According to HSE06 hybrid DFT, Si substituting for P in Cu$_3$P (P6$_3$cm) (substitution level 1/6) (remark: doubtful: it includes the strain energy of another functional's geometry) has a substitution energy of 0.20 eV.

At the r2SCAN meta-GGA level, Ag substituting for Cu in Nb$_5$Cu$_4$Si$_4$ (I4/m) (substitution level 1/12) shows a substitution energy of 1.09 eV.

At the HSE06 hybrid DFT level, Ta substituting for Pt (site 1 of 3) in PtS (P4$_2$/m) (substitution level 1/16) (remark: doubtful: it includes the strain energy of another functional's geometry) shows a substitution energy of 1.78 eV.

According to DFT-LDA, Ge substituting for P in ordered GaP$_{0.25}$As$_{0.75}$ (P$\bar{4}$m2) (substitution level 1/4) (remark: doubtful: it includes the strain energy of another functional's geometry) has a substitution energy of 1.30 eV.